| compound | system | method | remark | H binding energy (positive if bound) relative to interstitial H 7.3 Å into In0.5Ga0.5As, Fermi level at the In0.5Ga0.5As VBM [eV] | energy to release H into an interstitial site 7.3 Å into In0.5Ga0.5As, Fermi level mid-gap in In0.5Ga0.5As [eV] |
|---|---|---|---|---|---|
| Si on Ga's site with added H near the interface of Al2O3 on cation-terminated In0.5Ga0.5As(001) | 3.7 Å into the In0.5Ga0.5As from interface 1, the upper cation-terminated (001) face of In0.5Ga0.5As against Al2O3 | DFT-HSE06 | one site in one model; the passivant doesn't stay bonded at the defect; includes a wider rearrangement of the stack; not checked against measurements | 0.29 | 0.29 |